[LDA (VWN)] MoNbN₂ [P3̄m1, trigonal], +4.5% shear strain between [1-100] and [0001]: calculated energy band gap = 0.0 eV
[HSE06@PBE] SnGeO₄ [Cmmm, orthorhombic]: calculated energy band gap = 2.8 eV
[HSE06@PBE] HZO [Pc, monoclinic], -1.6% biaxial strain in the (001) plane: calculated energy band gap = 6.0 eV
[GGA-PBEsol] calcite CaCO3 [R-3c]: calculated energy band gap = 5.0 eV